DFT results

With HSE06, we obtain for a neutral Li interstitial in CsAgPSe3 (space group P21/c) (24-atom cell, from the pure elements) (remark: doubtful: it includes the strain energy of another functional's geometry) an energy of formation of 0.11 eV.
With rMS-RPBEl, we obtain for a Fe_Ga^{0} center (site 2 of 2) in cubic Fe2GaAl intermetallic (space group Pm-3m) (32-atom cell, chemical potentials of the pure elements) (remark: doubtful: it includes the strain energy of another functional's geometry) an energy of formation of 0.23 eV.
Calculations on a Va_Au^{0} center (site 1 of 2) in orthorhombic Nb13Au3 intermetallic (space group Pmmm) (32-atom simulation cell, Nb-rich chemical potentials) with HSE06 (remark: doubtful: it includes the strain energy of another functional's geometry) yield an energy of formation of 3.31 eV.
With PBEsol, we obtain for a Va_Rh^{0} center in tetragonal MgMoRh2 intermetallic (space group P4/mmm) (32-atom cell, chemical potentials of the pure elements) an energy of formation of 2.59 eV.
With SevenNet-0+D3(BJ) (machine-learned potential), we obtain for a Va_Si^{0} center (4-fold site) in orthorhombic Si6C5Ge (space group C222) (48-atom cell, chemical potentials of the pure elements) an energy of formation of 4.34 eV.
With PBEsol, we obtain for a Va_O^{0} center (next to 5 Mg and 1 Ni) in tetragonal Mg6CoNiO8 (magnesium cobalt nickel oxide) (space group P4/mmm) (32-atom cell, chemical potentials of the pure elements) (remark: doubtful) an energy of formation of 5.07 eV.
Calculations on a Va_Mg^{0} center (next to 6 Mg and 8 Rh) in rhombohedral Mg3TiRh4 intermetallic (space group R-3m) (32-atom cell, chemical potentials of the pure elements) with HSE06 (remark: doubtful: it includes the strain energy of another functional's geometry) yield an energy of formation of 3.75 eV.
With BEEF-vdW, we obtain for a Va_Fe^{0} center in rhombohedral FeCo3 intermetallic (space group R-3m) (36-atom simulation cell, Fe-rich chemical potentials) (remark: doubtful: it includes the strain energy of another functional's geometry) an energy of formation of 1.25 eV.
Calculations on a Va_N^{0} center (next to 4 Al) in monoclinic Al5InN3As3 (space group Cm) (36-atom cell, chemical potentials of the pure elements) with r2SCAN yield an energy of formation of 2.75 eV.
Calculations on a neutral Nb-on-Hf antisite in Hf2NbAl (space group P4/mmm) (32-atom cell, from the pure elements) with PBEsol yield an energy of formation of 0.09 eV.
Calculations on a Va_Ni^{0} center (next to 4 N) in tetragonal NiRbC2N2Br (space group I4/mmm) (28-atom cell, chemical potentials of the pure elements) with PBEsol (remark: doubtful) yield an energy of formation of 3.13 eV.
Calculations on a neutral Si vacancy in CoPdSi (space group P4/nmm) (24-atom cell, from the pure elements) with r2SCAN yield an energy of formation of 2.11 eV.
With r2SCAN, we obtain for a Se_S^{0} center (site 1 of 2) in monoclinic Cd8S3Se3Te2 (space group Pm) (32-atom cell, chemical potentials of the pure elements) an energy of formation of 0.11 eV.
Calculations on a neutral Pt-on-Ge antisite (next to 3 Pd and 6 Pt) in PdPtGe (space group P31m) (27-atom cell, from the pure elements) with LDA (remark: doubtful: it includes the strain energy of another functional's geometry) yield an energy of formation of 3.06 eV.
Calculations on a Va_Hf^{0} center in a sheet of ZrHfS2Te2 (36-atom cell, chemical potentials of the pure elements) with HSE06 (remark: doubtful: it includes the strain energy of another functional's geometry) yield an energy of formation of 6.93 eV.
Calculations on a Va_Y^{0} center in hexagonal YRh2Zn3 intermetallic (space group P6/mmm) (36-atom cell, chemical potentials of the pure elements) with r2SCAN+rVV10+SOC (remark: doubtful: it includes the strain energy of another functional's geometry) yield an energy of formation of 4.31 eV.
Calculations on a Va_O^{0} center (site 1 of 3) in monoclinic Na4FeO3 (sodium iron oxide) (space group Cc) (32-atom cell, chemical potentials of the pure elements) with PBEsol yield an energy of formation of 4.54 eV.
With r2SCAN+D3(BJ), we obtain for a Ti_Sn^{0} center (site 2 of 3) in trigonal TiSn3NbS10 (titanium tin niobium sulfide) (space group P3m1) (45-atom cell, chemical potentials of the pure elements) an energy of formation of -2.44 eV.
Calculations on a Te_i^{0} center in orthorhombic Sc3Te4 (scandium telluride) (space group Pbam) (28-atom simulation cell, Sc-rich chemical potentials) with MS0 (remark: doubtful: it includes the strain energy of another functional's geometry) yield an energy of formation of 4.09 eV.
Calculations on a Va_O^{0} center in a sheet of SrO4Cl2 (28-atom cell, chemical potentials of the pure elements) with MS0 yield an energy of formation of 0.28 eV.
Calculations on a Va_O^{0} center (next to 2 Zr) in trigonal Ba3Zr2TiO9 (barium zirconium titanium oxide) (space group P-3m1) (30-atom cell, chemical potentials of the pure elements) with r2SCAN yield an energy of formation of 6.76 eV.
With r2SCAN, we obtain for a P_Al^{0} center (site 3 of 3) in monoclinic Al3Ga5P2As6 (space group Pm) (32-atom cell, chemical potentials of the pure elements) (remark: doubtful) an energy of formation of 3.17 eV.
Calculations on a H_i^{0} center in orthorhombic TiGeO4 (space group Cmmm) (24-atom cell, chemical potentials of the pure elements) with r2SCAN yield an energy of formation of 0.42 eV.
With r2SCAN, we obtain for a neutral B interstitial in Fe4GaGe3 (space group R3) (32-atom cell, from the pure elements) (remark: doubtful) an energy of formation of 2.10 eV.